Simulation summary

InGaZnO4 (amorphous, low density, 4.75 g/cm³), Zn atom (neighbours O at 1.92, 1.94, 1.95 and 2.25 Å; H at 1.78 Å; nearest metal Zn at 2.92 Å; 1.78 Å from the defect) at interstitial H (charge 0; as H on metal; nearest metals Zn at 1.8 Å, Zn at 1.8 Å, In at 2.7 Å, Ga at 2.9 Å and In at 3.1 Å)
functional: DFT-r2SCAN
remark: a learned potential made the glass; the structure isn't a minimum in HSE06; this form is never the stable one in HSE06
net s spin on the atom (in its PAW sphere): -0.013 electrons
net p spin on the atom (in its PAW sphere): -0.004 electrons
net d spin on the atom (in its PAW sphere): 0.087 electrons